DFT results

reaction Hf(N(CH3)2)CpN* + H* → HfCpN* + HN(CH3)2* on Hf/N-terminated HfN(100) by rev-vdW-DF2 (remark: the saddle is only one stage's, and another may be higher; DFT didn't follow the whole path) -> stretched Hf-N bond length in the TS geometry (bond breaking) 3.12 Å, N-H separation at the saddle point for the nascent bond 1.03 Å, modulus of the imaginary harmonic frequency of the transition structure on a rigid slab 68 cm-1, net atomic Bader charges summed over the adsorbate in the transition state -0.67 e, ZPE difference between transition state and initial state 0.14 eV